DFT results

According to r2SCAN+rVV10, the reaction P-O + HF → P-F + H-O of one molecule with one P-O bond in phosphorus-doped oxide (PSG) with 1 P per 8 Si (Si32P4O74 cell) (at one 1.58 Å bond picked for a low transition state, with the attacked P bonded to 4 O, and the leaving O to 1 P and 1 Si at an angle of 137° to the bond, before the molecule comes) (remark: the glass is a bond-switching model) has a net charge on the attacked P by Bader partitioning of 3.76 e and a Bader effective charge of the departing O atom of -1.59 e.
According to r2SCAN+rVV10, the reaction P=O + H2O → P(OH)-OH of one molecule with one P=O bond in borophosphosilicate glass (Si28B6P4O75, B:P:Si = 3:2:14) (at one 1.45 Å bond picked for a low transition state, with the attacked P bonded to 4 O, and the double bond's O to 1 P, before the molecule comes) (remark: the glass is a bond-switching model) has a net charge on the attacked P by Bader partitioning of 3.77 e and a net charge of the double-bond O atom (Bader partitioning) of -1.47 e.